Simulation summary

formula	system	functional	remark	quadrupole coupling C_Q of ⁷¹Ga [MHz]
underdense amorphous InGaZnO4 of density 5.24 g/cm³	Ga atom (bonded to 4 O at 1.82 to 1.91 Å), defect-free, quenched sample 1	LAK on r2SCAN geometries	such values missed their lab check; a learned potential made the glass	20.7